Computed values

| formula | case | theory | net intrinsic atomic orbital charge of the outer-sphere water molecules [e] |
|---|---|---|---|
| VO(NO₃)(H₂O)₄⁺ (aq) | octahedral, doublet, ligand bound by 1 O; ligand, in any protonation state: nitrate | ωB97M-V/SMD//B3LYP-D4 with 12 explicit outer waters | 0.50 |
| neutral complex [Pt(C₃H₄N₂)(OH)₄(H₂O)] in water | octahedral, singlet, ligand bound by 1 ring N, protonated at ring N; ligand, in any protonation state: pyrazole | ωB97M-V/SMD//B3LYP-D4 with 12 explicit outer waters | -0.15 |
| neutral complex [Pb(C₂H₄NO₂)₂] in water | seesaw, singlet, ligand bound by 2 amine N and 2 carboxyl O; ligand, in any protonation state: glycinate | ωB97M-V/SMD//B3LYP-D4 with 12 explicit outer waters | -0.30 |
| [Zn(C₆H₆NO₆)(H₂O)₂]- (solvent: water) | octahedral, singlet, ligand bound by 1 amine N and 3 carboxyl O; ligand, in any protonation state: nitrilotriacetate | ωB97M-V/SMD//B3LYP-D4 with 12 explicit outer waters | -0.36 |
| Ce(C₄H₄O₆)(OH)(H₂O)₄⁺ (aq) | dodecahedral, singlet, ligand bound by 1 alcohol OH and 2 carboxyl O, protonated at alcohol O and coordinated alcohol O; ligand, in any protonation state: L-tartrate | ωB97M-V/SMD//B3LYP-D4 with 12 explicit outer waters | 0.50 |
| aqueous [TiCl5(H2O)]²⁻ | octahedral, doublet | ωB97M-V/SMD//B3LYP-D4 with 12 explicit outer waters | -0.27 |
| [Mn(C₂H₇NO)₂(H₂O)₂]²⁺(aq) | octahedral, sextet, ligand bound by 2 alcohol OH and 2 amine N, protonated at coordinated alcohol O ×2; ligand, in any protonation state: ethanolamine | ωB97M-V/SMD//B3LYP-D4 with 12 explicit outer waters | 0.42 |
| Ca(C₂HO₄)(H₂O)₆⁺ (aq) | dodecahedral, singlet, ligand bound by 2 carboxyl O, protonated at carboxyl O; ligand, in any protonation state: oxalate | ωB97M-V/SMD//B3LYP-D4 with 12 explicit outer waters | 0.38 |
| neutral complex [LaF₂(OH)(H₂O)₄] in water | capped octahedral, singlet | ωB97M-V/SMD//B3LYP-D4 with 12 explicit outer waters | -0.18 |
| aqueous [Ru(C3H4N2)3(H2O)3]³⁺ | octahedral, doublet, ligand bound by 3 ring N, protonated at ring N ×3; ligand, in any protonation state: imidazole | ωB97M-V/SMD//B3LYP-D4 with 12 explicit outer waters | 0.69 |
| [Au(CH₂N₅)(OH)]- (solvent: water) | linear, singlet, ligand bound by 1 ring N; ligand, in any protonation state: 5-aminotetrazolate | ωB97M-V/SMD//B3LYP-D4 with 12 explicit outer waters | -0.43 |
| aqueous [MoO(C5H7O2)(OH)2(H2O)] | octahedral, doublet, ligand bound by 2 carbonyl O; ligand, in any protonation state: acetylacetonate | ωB97M-V/SMD//B3LYP-D4 with 12 explicit outer waters | -0.08 |
| neutral complex [Mg(C₂H₄NO₂)(OH)(H₂O)₃] in water | octahedral, singlet, ligand bound by 1 amine N and 1 carboxyl O; ligand, in any protonation state: glycinate | ωB97M-V/SMD//B3LYP-D4 with 12 explicit outer waters | -0.10 |
| [La(C₆H₄O₂)₂(H₂O)₅]- (solvent: water) | capped square antiprismatic, singlet, ligand bound by 4 phenolic O; ligand, in any protonation state: catecholate | ωB97M-V/SMD//B3LYP-D4 with 12 explicit outer waters | -0.38 |
| aqueous [TiF(OH)2(H2O)3] | octahedral, doublet | ωB97M-V/SMD//B3LYP-D4 with 12 explicit outer waters | 0.01 |
| aqueous [Co(C5H7O2)(OH)(H2O)3]⁺ | octahedral, singlet, ligand bound by 2 carbonyl O; ligand, in any protonation state: acetylacetonate | ωB97M-V/SMD//B3LYP-D4 with 12 explicit outer waters | 0.26 |